PbGe13O28 (Cmmm) by r2SCAN+rVV10 → mass per unit volume 6.62 g/cm3, E_hull (compound itself excluded from the hull) 30 meV per atom, atomisation energy per atom 5.04 eV/atom
NaClO3 (P213) by r2SCAN → mass per unit volume 2.53 g/cm3, E_hull (compound itself excluded from the hull) 121 meV per atom, atomisation energy per atom 2.91 eV/atom; vs expt.: density = 2.49 g/cm³ (single crystal, 293 K)
melilite-type Ca2ZnGe2O7 by r2SCAN → mass per unit volume 4.10 g/cm3, E_hull (compound itself excluded from the hull) 29 meV per atom, atomisation energy per atom 5.13 eV/atom
Th3RhIr2Sn3 (P3m1) by r2SCAN → mass per unit volume 11.16 g/cm3, E_hull (compound itself excluded from the hull) 146 meV per atom, atomisation energy per atom 6.06 eV/atom, N(EF) 1.84 per eV per atom
Bi2ZnTiO6 (bismuth zinc titanate) (I4mm) by r2SCAN+rVV10 → mass per unit volume 7.96 g/cm3, E_hull (compound itself excluded from the hull) 49 meV per atom, atomisation energy per atom 4.88 eV/atom
Na2Pt (P6/mmm) by PBE → mass per unit volume 6.89 g/cm3, E_hull (compound itself excluded from the hull) 51 meV per atom, atomisation energy per atom 2.70 eV/atom, N(EF) 0.26 per eV per atom
La3Ni4 (R-3m) by r2SCAN → mass per unit volume 6.64 g/cm3, E_hull (compound itself excluded from the hull) 16 meV per atom, atomisation energy per atom 4.60 eV/atom, N(EF) 1.01 per eV per atom
breithauptite (nickel antimonide) by r2SCAN → mass per unit volume 8.75 g/cm3, atomisation energy per atom 3.85 eV/atom, N(EF) 0.43 per eV per atom; vs expt.: density = 8.23 g/cm³ (breithauptite, specific gravity)
Y2HgS4 (P-1) by r2SCAN+rVV10 → mass per unit volume 4.61 g/cm3, E_hull (compound itself excluded from the hull) 55 meV per atom, atomisation energy per atom 4.85 eV/atom
Rb4SiO4 (P42/nmc) by r2SCAN → mass per unit volume 4.16 g/cm3, E_hull (compound itself excluded from the hull) 29 meV per atom, atomisation energy per atom 4.23 eV/atom
KSc2F7 (Cmmm) by PBEsol → mass per unit volume 3.13 g/cm3
Zr12P13Se11 (Pmm2) by r2SCAN+rVV10 → mass per unit volume 5.98 g/cm3, E_hull (compound itself excluded from the hull) 21 meV per atom, atomisation energy per atom 5.40 eV/atom, N(EF) 0.27 per eV per atom
Rb3ScAs2 (Ibam) by r2SCAN+rVV10 → mass per unit volume 3.44 g/cm3, E_hull (compound itself excluded from the hull) -31 meV per atom, atomisation energy per atom 2.99 eV/atom
Nb2CCl2 (R-3m) by rev-vdW-DF2 → mass per unit volume 5.34 g/cm3, E_hull (compound itself excluded from the hull) -24 meV per atom, N(EF) 0.29 per eV per atom
MgCd2I6 (P-31m) by r2SCAN+rVV10 → mass per unit volume 5.27 g/cm3, E_hull (compound itself excluded from the hull) 3 meV per atom, atomisation energy per atom 2.34 eV/atom
RaBa3Cu2Si2 (Pmmn), no spin by r2SCAN → mass per unit volume 5.43 g/cm3, atomisation energy per atom 3.35 eV/atom, N(EF) 0.485 per eV per atom
Hg(NO3)2 (Ccce) by r2SCAN+rVV10 → mass per unit volume 5.58 g/cm3, E_hull (compound itself excluded from the hull) 78 meV per atom, atomisation energy per atom 3.35 eV/atom; vs expt.: Hg(NO3)2 (phase not stated): density = 4.3 g/cm³ (298 K)
La2Al3Ge4 (Cmce) by r2SCAN → mass per unit volume 5.75 g/cm3, E_hull (compound itself excluded from the hull) 41 meV per atom, atomisation energy per atom 4.34 eV/atom, N(EF) 0.31 per eV per atom
ZnAl2Se4 (I-4) by r2SCAN+rVV10 → mass per unit volume 4.35 g/cm3, E_hull (compound itself excluded from the hull) -28 meV per atom, atomisation energy per atom 3.83 eV/atom; vs expt.: density = 4.37 g/cm³ (chalcopyrite type)
PdSeO4 (palladium selenate) (C2/c) by r2SCAN → mass per unit volume 4.49 g/cm3, E_hull (compound itself excluded from the hull) 77 meV per atom, atomisation energy per atom 3.55 eV/atom
AcTc2C2 (Fddd) by r2SCAN → mass per unit volume 9.87 g/cm3, E_hull (compound itself excluded from the hull) 75 meV per atom, atomisation energy per atom 6.36 eV/atom, N(EF) 0.40 per eV per atom
CuScSe2 (C2/m) by r2SCAN → mass per unit volume 5.33 g/cm3, E_hull (compound itself excluded from the hull) -2 meV per atom, atomisation energy per atom 4.54 eV/atom; vs expt.: CuScSe2 (trigonal, P-3): density = 5.39 g/cm³ (X-ray)
Ho2Mo2C3 (C2/m) by r2SCAN → mass per unit volume 9.05 g/cm3, E_hull (compound itself excluded from the hull) -59 meV per atom, N(EF) 0.21 per eV per atom
Tm2S3 (thulium(III) sulfide) (R-3c) by r2SCAN → mass per unit volume 5.97 g/cm3, E_hull (compound itself excluded from the hull) 13 meV per atom; vs expt.: Tm2S3 (new type): density = 6.06 g/cm³ (phase obtained by shock compression)
HgAs2O3 (P6/mmm) by optB86b-vdW → mass per unit volume 4.80 g/cm3, E_hull (compound itself excluded from the hull) 157 meV per atom
PdAsSe (Pca21) by r2SCAN → mass per unit volume 7.46 g/cm3, E_hull (compound itself excluded from the hull) -44 meV per atom, atomisation energy per atom 3.55 eV/atom, N(EF) 0.55 per eV per atom; vs expt.: PdAsSe (kalungaite, Pa-3): density = 7.59 g/cm³ (calculated from X-ray cell, natural mineral)
Nb2VSiN (Cmcm) by r2SCAN → mass per unit volume 6.97 g/cm3, E_hull (compound itself excluded from the hull) 87 meV per atom, atomisation energy per atom 6.28 eV/atom, N(EF) 0.58 per eV per atom
SrHBr (strontium hydride bromide) (P4/nmm) by r2SCAN → mass per unit volume 4.28 g/cm3, E_hull (compound itself excluded from the hull) -46 meV per atom, atomisation energy per atom 3.43 eV/atom; vs expt.: density = 4.22 g/cm³ (PbClF type, 298 K)
B19 TiPt by r2SCAN → mass per unit volume 13.07 g/cm3
Cs2PdPt2S4 (Fmmm) by r2SCAN+rVV10 → mass per unit volume 6.28 g/cm3, E_hull (compound itself excluded from the hull) -6 meV per atom, atomisation energy per atom 4.28 eV/atom
LiAu3 (Pm-3m) by PBE → mass per unit volume 14.83 g/cm3, E_hull (compound itself excluded from the hull) -96 meV per atom, atomisation energy per atom 3.06 eV/atom, N(EF) 0.32 per eV per atom
La3Tl (Pm-3m) by PBE → mass per unit volume 7.86 g/cm3, E_hull (compound itself excluded from the hull) -6 meV per atom, atomisation energy per atom 3.92 eV/atom, N(EF) 1.74 per eV per atom